Computed values

Q: What does DFT-PBEsol give for a neutral silver self-interstitial in CuAg<sub>7</sub>O<sub>4</sub> (R-3m, No. 166) (24 atoms per supercell)?
A: The largest host-atom relaxation distance is 1.276 Å.